compound & system & functional & remark & result \\
\hline
β-Si$_3$N$_4$(0001) with NH$_2$ and NH coverages of 6.0 and 6.0 nm⁻² & band of the Si-N stretch of NH2 bonded to Si (mixed with the Si-N stretch of NH2 bonded to Hf and Si; 2 modes per cell) at the reacting site before the step N-HfCl2(NH2)* + NH3 → N-HfCl(NH2)2* + HCl (earlier: HfCl4 binds at N-H and loses Cl as HCl, then NH3 replaces the grafted group's Cl with NH2, releasing HCl), A$_{cell}$ = 1.5 nm² & GGA-PBEsol & - & average bond length for the stretching mode 1.745 angstrom \\
(101)-oriented alpha-cristobalite SiO$_2$ with 4.9 Q3 Si-OH surface sites per nm² & band of the O-H stretch of weakly hydrogen-bonded OH bonded to Si (2 modes per cell) at the reacting site after the step O-SiMe3* + HfCl4 → O-HfCl3* + SiMe3Cl (earlier: SiMe3(NMe2) binds at O-H and loses NMe2 as HNMe2), A$_{cell}$ = 1.6 nm² & rev-vdW-DF2 & the product may have lower forms & average bond length for the stretching mode 0.974 angstrom \\
W(110), with half a layer of O in threefold hollows (2×1) & band of the C-H stretch of CH3 bonded to N (mixed with the symmetric C-H stretch of CH3 bonded to Si; the higher in wavenumber of 2 such; one mode per cell) at the reacting site after the step SiMe3(NMe2) → SiMe3* + NMe2*, 1.1 nm² cell & r2SCAN+rVV10 & the product may have lower forms & average bond length for the stretching mode 1.097 angstrom; Cartesian interatomic force constant along the bond 28.8 eV/Å²; participation of the named motion in the band 65 % \\
amorphous HfO2 with 6.7 OH per nm² & band of the O-H stretch of OH bonded to two Hf (2 modes per cell) at the reacting site before the step O-H* + MoO2Cl2 → O-MoO2Cl* + HCl, 1.2 nm² cell & r2SCAN+rVV10 & one small patch, and a learned potential made the glass & average bond length for the stretching mode 0.961 angstrom; Cartesian interatomic force constant along the bond 49.6 eV/Å² \\
Si$_{0.5}$Ge$_{0.5}$(100) decorated with OH on each dimer's Si atom and H on its Ge atom, zigzag along the row & band of the Ge-H stretch of GeH bonded to Ge and two Si (one mode per cell) at the reacting site after the step O-H* + Hf(NMe2)4 → O-Hf(NMe2)3* + HNMe2, A$_{cell}$ = 1.2 nm² & rev-vdW-DF2 & one random arrangement of the alloy; the product may have lower forms & average bond length for the stretching mode 1.564 angstrom \\
bare TiN(100) & band of the Ti-O stretch of O bonded to Mo and Ti (mixed with the Mo-O stretch of O bonded to Mo and Ti; the higher in wavenumber of 2 such; one mode per cell) at the reacting site after the step MoO2Cl2 → MoO2Cl* + Cl*, 1.2 nm² cell & rev-vdW-DF2 & the product may have lower forms & average bond length for the stretching mode 1.967 angstrom \\
Ge(001)-2×1 with adsorbed Cl on all spectator sites & band of the symmetric Si-H stretch of SiH3 bonded to Ge (one mode per cell) at the reacting site after the step SiH4(g) → SiH3* + H* (at the two atoms of one dimer (bare Ge and bare Ge)), A$_{cell}$ = 2.6 nm² & rev-vdW-DF2 & the product may have lower forms & average bond length for the stretching mode 1.491 angstrom \\
Mo(110) bearing 0.5 ML O at threefold hollow sites in a (2×1) arrangement & band of the symmetric C-H stretch of CH3 bonded to N (one mode per cell) at the reacting site after the step SiMe3(NMe2) → SiMe3* + NMe2*, A$_{cell}$ = 1.1 nm² & r2SCAN+rVV10 & the product may have lower forms & average bond length for the stretching mode 1.095 angstrom; Cartesian interatomic force constant along the bond 28.8 eV/Å² \\
clean Ru(0001) surface & band of the symmetric W-F stretch of F bonded to W (one mode per cell) at the reacting site before the step WF4* → WF3* + F* (earlier: WF6 dissociates at its bond to F, then the fragment gives F to the face), A$_{cell}$ = 1.0 nm² & r2SCAN+rVV10 & - & average bond length for the stretching mode 1.847 angstrom; Cartesian interatomic force constant along the bond 27.5 eV/Å² \\
amorphous InGaZnO$_4$ slab bearing 6.9 OH per square nanometer of surface & band of the antisymmetric C-H stretch of CH3 bonded to Sn (4 modes per cell) at the reacting site after the step O-SnMe3* + H2O → O-SnMe2(OH)* + CH4 (earlier: SnMe4 binds at O-H and loses Me as CH4), A$_{cell}$ = 1.2 nm² & r2SCAN+rVV10 & one small patch, and a learned potential made the glass; the product may have lower forms & average bond length for the stretching mode 1.091 angstrom; Cartesian interatomic force constant along the bond 31.1 eV/Å² \\
clean Rh(111) surface & band of the C-O stretch of CO bonded to three Rh (one mode per cell) at the reacting site after the step Ni(CO)4 → Ni(CO)3* + CO*, A$_{cell}$ = 1.0 nm² & rev-vdW-DF2 & the product may have lower forms & average bond length for the stretching mode 1.193 angstrom \\
otherwise H-covered Si(110) & band of the Si-H stretch of SiH bonded to three Si (2 modes per cell) beside the reacting site before the step SiH2Cl2(g) → SiH2Cl* + Cl* (at two bonded surface atoms (bare Si and bare Si)), 1.3 nm² cell & GGA-PBEsol & - & average bond length for the stretching mode 1.509 angstrom \\
clean Al(111) surface & band of the symmetric Si-C stretch of CH3 bonded to Si (one mode per cell) at the reacting site after the step SiMe3* → SiMe2* + Me* (earlier: SiMe3(NMe2) dissociates at its bond to NMe2), A$_{cell}$ = 1.1 nm² & GGA-PBEsol & the product may have lower forms & average bond length for the stretching mode 1.921 angstrom \\
adsorbate-free (0001) surface of the α polymorph of Al$_2$O$_3$ & band of the symmetric C-H stretch of CH3 bonded to Si (2 modes per cell) at the reacting site after the step SiMe2(NMe2)2 → SiMe2(NMe2)* + NMe2*, A$_{cell}$ = 1.4 nm² & rev-vdW-DF2 & other bonds also changed, which the equation doesn't show; the product may have lower forms & average bond length for the stretching mode 1.103 angstrom \\
anatase TiO$_2$(001) with a terminal OH density of 4.7 nm⁻² & band of the O-H stretch of weakly hydrogen-bonded OH bonded to Ti (2 modes per cell), A$_{cell}$ = 1.3 nm² & GGA-PBEsol & the real surface's full reconstruction is left out & average bond length for the stretching mode 0.997 angstrom \\
Ir(111) covered by a quarter monolayer of fcc-hollow O in a (2×2) structure & band of the C-C stretch of CH bonded to two C and Ru (mixed with the bend of CH bonded to two C and Ru; C-C stretch of CH2 bonded to two C; the 3rd highest in wavenumber of 4 such; one mode per cell) at the reacting site after the step Ru(EtCp)2 → C14H17Ru* + H* (Ru(EtCp)2 dissociates at a C-H bond of an ethyl's CH3), A$_{cell}$ = 1.0 nm² & GGA-PBEsol & the product may have lower forms & average bond length for the stretching mode 1.433 angstrom \\